DFT results

ScHf3 (Pmm2)
functional: r2SCAN
DOS at E_F: 0.65 per eV per atom

Sc6IrSb2 (P-62m, hexagonal)
functional: r2SCAN
DOS at E_F: 0.57 per eV per atom

Au3Ge2Bi2 (C2/m, monoclinic)
functional: r2SCAN+rVV10
DOS at E_F: 0.37 per eV per atom

Ca2Pt5Si2 (P4/mmm, tetragonal)
functional: r2SCAN
DOS at E_F: 0.33 per eV per atom

CaLaMg4Ir2 (Amm2, orthorhombic)
functional: r2SCAN
DOS at E_F: 0.49 per eV per atom

Y6Pt5Au (Cmmm)
functional: r2SCAN
DOS at E_F: 0.54 per eV per atom

Sc6Ga5Sb (Cmmm, orthorhombic)
functional: r2SCAN
DOS at E_F: 0.65 per eV per atom

Ca2Cu7In12 (P-3, trigonal)
functional: r2SCAN
DOS at E_F: 0.34 per eV per atom

CuZn4Al (Fmmm, orthorhombic)
functional: r2SCAN
DOS at E_F: 0.22 per eV per atom

Rh2Pt6Sn (P42/mnm)
functional: r2SCAN
DOS at E_F: 0.96 per eV per atom

ScPt2ZnGa2 (P-3m1)
functional: r2SCAN
DOS at E_F: 0.41 per eV per atom

Zn2Ga8Al (C2/m, monoclinic)
functional: r2SCAN
DOS at E_F: 0.31 per eV per atom